Calculated properties

Compound  Symmetry  Theory  Remark  Energy of mixing from Sr2ZrTiO6 and Ca2ZrTiO6 in the I4/m structure [meV/atom]
ordered Sr0.5Ca0.5Zr0.5Ti0.5O3  I-4, tetragonal  r²SCAN+D3(BJ)  doubtful: the cell and its end members may not have kept one structure  2.735